Calculated properties

According to r²SCAN on r²SCAN+rVV10 geometries, the adsorbed product of the step Zn-O-H* + HfCl4 → Zn-O-HfCl3* + HCl (earlier: ZnMe2 binds at O-H and loses Me as CH4, then H2O replaces the grafted group's Me with OH, releasing CH4) on (101)-oriented α-cristobalite SiO$_2$ with a single-silanol surface concentration of 4.9 × 10¹⁴ cm⁻² (areal coverage of 0.61 per square nanometer) (remark: the product may have lower forms) has a change in the vacuum energy level from the adsorbate-free to the adsorbate-covered surface of 0.16 eV.